{"compound": "TaTiFeO6", "space_group": "P42nm", "method": "r²SCAN+U and HSE06", "maximum polar LO phonon wavenumber [1/cm]": 816}
{"compound": "SrTi4As6O24", "space_group": "R-3", "method": "r2SCAN", "maximum polar LO phonon wavenumber [1/cm]": 1031}